Calculated properties

rhombohedral B2CaSe6Y (R-3)
functional: OFR2
heat of formation: -0.84 eV/atom

tetragonal Mn2Pt3 (I4/mmm)
functional: DFT (PBEsol)
remark: not the ground state
density of states within about 0.2 eV of the Fermi energy: 0.847 states/eV per atom
spin polarisation of the electronic states near the Fermi level: 24.08 %
highest spin magnetic moment among all atomic sites: 3.583 μB